* a-Al2O3 (7.2 OH/nm²), reaction OH* + ethanedithiol → C2H5S2* + H2O (ethanedithiol = 1,2-ethanedithiol), 10 Pa gas pressure, 1.11 nm² cell: transition-state theory on optB88-vdW//r2SCAN+rVV10 (remark: not checked against measurements; one patch of a glass that a learned potential made; the slab has a lower form) Arrhenius activation energy for desorption of the gaseous product at 250 °C 0.46 eV, common logarithm of k_des in s⁻¹ for the volatile product at 250 °C 12.5
* amorphous SiO2 with a methylated surface, used as a model of SiOCH, having 2.8 Si-CH3 and 1.4 OH per square nanometer, reaction Ru(tmm)(CO)3 → Ru(tmm)(CO)2* + CO (Ru(tmm)(CO)3 = tricarbonyl(trimethylenemethane)ruthenium) at a full inhibitor layer of butanoic acid (bound by nPrCOOH + OH* → C4H7O2* + H2O; 0.7 per nm²), 10 Pa gas pressure, 1.45 nm² cell: transition-state theory on rev-vdW-DF2//r2SCAN+rVV10 (remark: not checked against measurements; one patch of a glass that a learned potential made; the slab may have a lower form; with estimated vibrations) Arrhenius activation energy for desorption of the gaseous product at 250 °C 0.14 eV, common logarithm of k_des in s⁻¹ for the volatile product at 250 °C 12.7
* amorphous Si3N4 with 4.3 NH2 and 4.3 NH per 100 Å² of surface, reaction Ru(tmm)(CO)3 → Ru(tmm)(CO)2* + CO (Ru(tmm)(CO)3 = tricarbonyl(trimethylenemethane)ruthenium), 10 Pa gas pressure, 1.16 nm² cell: transition-state theory on r2SCAN+rVV10 (remark: not checked against measurements; its edge-sharing tetrahedra may be unusually reactive; one patch of a glass that a learned potential made; the slab has a lower form) Arrhenius activation energy for desorption of the gaseous product at 250 °C 0.13 eV, log10 of the prefactor of desorption of the gaseous product in s⁻¹ at 250 °C 14.2, common logarithm of k_des in s⁻¹ for the volatile product at 250 °C 12.9
* a-HfO2 (6.7 OH/nm²), reaction OH* + BuPO3H2 → O2P(OH)Bu* + H2O (BuPO3H2 = butylphosphonic acid), 10 Pa gas pressure, 1.19 nm² cell: transition-state theory on ωB97M-V//r2SCAN+rVV10 (remark: not checked against measurements; one patch of a glass that a learned potential made; with estimated vibrations) Arrhenius activation energy for desorption of the gaseous product at 250 °C 0.52 eV, common logarithm of k_des in s⁻¹ for the volatile product at 250 °C 12.0